Computed values

Within harmonic transition-state theory on optB88-vdW//rev-vdW-DF2, the surface reaction CH3CHCHC_ads → CH3CCHC_ads + H_ads on CoSi(100), Co/Si termination (remark: the same calculation in rev-vdW-DF2 missed its lab check on barriers) is found to have a log10 of the rate constant of the forward reaction in s⁻¹ at 200 °C of 6.1, a log10 of the rate constant of the forward reaction in s⁻¹ at 300 °C of 7.3, a log10 of the rate constant of the forward reaction in s⁻¹ at 400 °C of 8.2 and a lg(k_rev/s⁻¹) at 300 °C, site-normalised, unit coverages of 8.8.

gaseous Mg(iPr-amd) (name: (N,N'-diisopropylacetamidinato)magnesium) was studied in ωB97M-V//ωB97X-D3(BJ) (remark: not checked against measurements), where its IE_v equals 5.69 eV, its IE_ad equals 5.54 eV, its electron affinity (vertical) equals 0.39 eV, its EA (adiabatic) equals 0.58 eV and its vertical photodetachment energy of the anion equals 0.67 eV.

B migration by the interstitial mechanism in NiAl in Pm-3m was studied in r²SCAN + harmonic transition-state theory (remark: not checked against measurements; one hop wasn't confirmed by a DFT saddle, so a barrier may be higher; a lower path may have been missed; most of the impurity would be trapped at vacancies, so a measured diffusivity would be lower), where its log10 of the diffusion coefficient in m²/s at 100 °C equals -10.3, its log10 of the diffusion coefficient in m²/s at 400 °C equals -8.9, its log10 of the diffusion coefficient in m²/s at 800 °C equals -8.3, its activation energy for diffusion from the Arrhenius slope at 400 °C equals 0.23 eV and its log10 D_0 (D_0 in m²/s, T = 400 °C) equals -7.2.

The 24 Ga atoms in amorphous InGaZnO4 (defect-free, quenched sample 5) was studied in r²SCAN (remark: not checked against measurements; a learned potential made the glass), where its Ga 1s XPS binding energy shift from the all-Ga average (initial-state approximation, mean of the 18 sites coordinated to 4 O) equals -0.01 eV and its Ga 1s XPS binding energy shift from the all-Ga average (initial-state approximation, mean of the 5 sites coordinated to 5 O) equals 0.11 eV.

gaseous FeOCl2 (name: dichlorooxoiron) was studied in binary-encounter-Bethe (BEB) theory on Hartree-Fock orbitals with an ωB97M-V threshold (remark: not checked against measurements; its ionization threshold is unsure; Hartree-Fock's electronic state may differ from DFT's), where its peak electron-impact TICS equals 9.52 Å² and its position of the maximum in the electron ionisation cross-section equals 81 eV.

Within r²SCAN, an O atom (bonded to 1 In and 3 Zn; 3.45 Å from the defect) at interstitial H (charge -1; as a hydroxyl; nearest metals In at 2.5 Å, Zn at 2.7 Å, Zn at 2.7 Å, Zn at 2.7 Å and Zn at 2.7 Å) in a-InGaZnO (In:Ga:Zn = 1:1:4) (remark: not checked against measurements; a learned potential made the glass; metals trap two of the electrons, and in HSE06 such forms are almost never as stable as charge +1; includes a lasting rearrangement of the glass; without the cell's charged background, about 0.2 eV higher per unit of positive charge; with the core hole its sign may differ) is found to have an O 1s BE shift (initial state only) vs. mean O BE of the defect-free film of -0.17 eV and an O 1s binding energy shift in the initial-state approximation, relative to the same atom without the defect of -0.02 eV.

Within r²SCAN, an O atom (bonded to 1 In, 1 Ga and 1 Zn; 2.99 Å from the defect) at an O vacancy (charge 0; the missing O was bonded to 1 In, 1 Ga and 2 Zn; nearest metals Ga at 1.5 Å, Zn at 1.5 Å, Zn at 2.3 Å, In at 2.7 Å and Ga at 3.4 Å) in a-InGaZnO (In:Ga:Zn = 1:3:2) (remark: not checked against measurements; a learned potential made the glass; with the core hole its sign may differ) is found to have an O 1s BE shift (initial state only) vs. mean O BE of the defect-free film of 0.05 eV and an O 1s binding energy shift in the initial-state approximation, relative to the same atom without the defect of 0.04 eV.

gaseous InCl2(OH) (name: dichloro(hydroxo)indium) was studied in r²SCAN-D4//ωB97X-D3(BJ) (remark: not checked against measurements), where its IE_v equals 10.88 eV, its IE_ad equals 10.52 eV, its electron affinity (vertical) equals 0.94 eV, its EA (adiabatic) equals 2.20 eV and its vertical photodetachment energy of the anion equals 3.18 eV.

Ca/Hf co-substituted wurtzite AlN with cation-site fractions of 4.17% Ca and 4.17% Hf (fully relaxed, single Al44Ca2Hf2N48 SQS, single domain) was studied in r²SCAN (remark: the same calculation in r2SCAN+rVV10 missed its lab check), where its piezoelectric tensor component d33 equals 7.0 pm/V, its piezoelectric tensor component d31 equals -2.8 pm/V, its piezoelectric tensor component d15 equals -2.8 pm/V and its thin-film piezoelectric coefficient d33,f along c, substrate-clamped equals 5.10 pm/V.

CH3N(CH2)CH3(ads) → CH3N(CH)CH3(ads) + H(ads) on the W(110) surface was studied in rev-vdW-DF2 (remark: not checked against measurements), where its Δ_rE for separately adsorbed species equals -0.50 eV.

The Ge_Al–O_i pair in corundum (alumina) (charge -3, atom: Ge with 7 O at 1.98 to 2.54 Å, part of the defect) was studied in PBEsol ΔSCF on r²SCAN geometries (remark: such values missed their lab check), where its ΔE_B(Ge 2p) relative to Ge_Al (q = +1) equals -3.99 eV.

hydrogen-occupied oxygen vacancy (one H) in a-In-Ga-Zn-O, metal atomic ratio In:Ga:Zn = 1:1:2 (site mean) was studied in HSE (remark: a learned potential made the glass; not checked against measurements), where its minimum barrier for a single hop converting M–H to hydroxyl, q = +1 equals 1.23 eV and its minimum one-step diffusion barrier for H hopping between metal neighbors in the +1 charge state equals 1.79 eV.

C2NiY in Amm2, orthorhombic (r2SCAN-relaxed structure, a < b < c) was studied in LAK (remark: the lattice has imaginary phonons at 295 K in one or more functionals), where its resistivity–mean free path product for transport along a, constant-λ approximation equals 10.2 ×10⁻¹⁶ Ω m², its resistivity–mean free path product for transport along b, constant-λ approximation equals 34.1 ×10⁻¹⁶ Ω m², its ρλ along the c axis at constant λ equals 70.3 ×10⁻¹⁶ Ω m² and its resistivity × mean free path (constant MFP, based on direction-averaged conductivity) equals 21.2 ×10⁻¹⁶ Ω m².

Within r²SCAN+rVV10, O2 adsorbed on Ge(100)-(2×1), with one H on each dimer atom (coverage 0.78 per nm², reacted: 2 of its O on 1 Ge, inserted into a surface bond, and in the surface 1 Ge-Ge bond opened) (remark: not checked against measurements; other products may be lower) is found to have a reaction energy for chemisorption from the gas, with reaction at the surface (negative = exothermic) of -1.29 eV.

tetragonal (P42/nmc) Hf0.5Zr0.5O2 with Ga on 12.5% of the cation sites and compensating vacancies on 3.12% of the O sites (clamped to the polar phase's (111) plane at 0% biaxial strain, in its own lowest orientation, one quasi-random Hf14Zr14Ga4O62 cell) was studied in r²SCAN+rVV10 (remark: not checked against measurements; the tetragonal cell is distorted, and is tetragonal only on average), where its average ion-clamped dielectric constant ε_∞ equals 4.77.

Within transition-state theory with Eckart tunneling on CCSD(T)//ωB97X-D3(BJ), the gas-phase protolysis MoOCl4 + HN(CH3)2 → MoO(N(CH3)2)Cl3 + HCl (remark: the same calculation in ωB97M-V missed its lab check on rates; its basis overbinds saddles with such heavy atoms, so the barrier is probably too low) is found to have a log10 rate constant (cm3 molecule-1 s-1, 100 °C, high-P limit) of -17.4, a log10 rate constant (cm3 molecule-1 s-1, 200 °C, high-P limit) of -16.9, a log10 rate constant (cm3 molecule-1 s-1, 300 °C, high-P limit) of -16.4 and a log10 rate constant (cm3 molecule-1 s-1, 400 °C, high-P limit) of -16.1.

the sublimation 1/2 Ga2(hmds)2(Me)2(NH2)2(s) → GaC7H23N2Si2(g) (molecular solid, P21/c, 2 f.u. per primitive cell) was studied in r²SCAN-D4//rev-vdW-DF2 (remark: the same calculation in rev-vdW-DF2 missed its lab check on differences between like compounds), where its electronic energy change on sublimation (no vibrational terms) equals 169.0 kJ/mol and its subl. enthalpy (298 K, ΔE_static − 2RT approximation) equals 164.0 kJ/mol.

Within scalar-relativistic CCSD(T), an isolated neutral Cl–Os atom pair (lowest-lying state found, measured from the free-atom dissociation limit) (remark: not checked against measurements) is found to have an interaction energy ΔE_int at 0.6 Å of 976.0 eV, an interaction energy ΔE_int at 0.7 Å of 575.9 eV, an interaction energy ΔE_int at 0.8 Å of 348.5 eV and an interaction energy ΔE_int at 0.9 Å of 212.5 eV.

the gas-phase dissociation RuCl2(NH2) → RuCl(NH2) + Cl was studied in r²SCAN-D4//ωB97X-D3(BJ) (remark: not checked against measurements), where its bond strength (BDE, 0 K) equals 3.32 eV.

Sc-substituted polar orthorhombic Hf0.5Zr0.5O2 with Sc on 6.25% of cation sites and 1.56% of the O sites vacant to compensate it (biaxially strained (-1%) (111) film, one Hf15Zr15Sc2O63 special quasi-random supercell, monodomain state, direction 1 the long axis and direction 3 the polar axis, with P measured from fluorite) was studied in LDA (remark: not checked against measurements), where its elastic stiffness constant C11 equals 419 GPa, its elastic stiffness constant C22 equals 404 GPa, its elastic stiffness constant C33 equals 395 GPa, its elastic stiffness constant C23 equals 143 GPa, its elastic stiffness constant C13 equals 143 GPa and its elastic stiffness constant C12 equals 181 GPa.

Within LDA + Kubo-Greenwood on PBEsol geometries, boron atoms inserted at random interstitial positions in Ti (titanium) in P6_3/mmc, hexagonal (12.0 defects per 100 lattice sites, static lattice, directionally averaged) (remark: not checked against measurements; the lattice partly rebuilt itself on relaxing; a cell changed shape, which a film might not allow) is found to have an electrical resistivity in the T → 0 limit of 159 micro-ohm cm and a residual resistivity per unit defect concentration of 13 μΩ cm per % of sites.

Within LC-ωPBE-D3(BJ)/SMD//B3LYP-D4 with no outer waters and a literature proton hydration energy, [BF(OH)3]⁻ = [BOF(OH)2]²⁻ + H⁺ (aqueous) (remark: the same calculation in ωB97M-V/SMD missed its lab check; the method's mean absolute error on like measurements is 4.1 log units) is found to have an acid ionization constant (pK_a) at 25 °C of 31.7.

rock salt GaN with Yb on 25% of the cation sites (stress-free, one quasi-random Ga36Yb12N48 cell) was studied in HSE06 on r²SCAN+rVV10 geometries (remark: not checked against measurements; 4f levels left out), where its valence band top measured from that of the wurtzite phase, using anion alignment equals 0.55 eV and its conduction band minimum relative to that of the wurtzite phase, anion-aligned equals 0.04 eV.

Within transition-state theory with Eckart tunneling on ωB97M-V//ωB97X-D3(BJ), the gas-phase reaction MoOCl4 + SiH3OH → MoO(OSiH3)Cl3 + HCl (second reactant: a molecular model of a lone silanol, in its smallest model; surface modeled: silica) (remark: not checked against measurements) is found to have a log10 rate constant (cm3 molecule-1 s-1, 100 °C, high-P limit) of -16.7, a log10 rate constant (cm3 molecule-1 s-1, 200 °C, high-P limit) of -16.3, a log10 rate constant (cm3 molecule-1 s-1, 300 °C, high-P limit) of -16.0 and a log10 rate constant (cm3 molecule-1 s-1, 400 °C, high-P limit) of -15.7.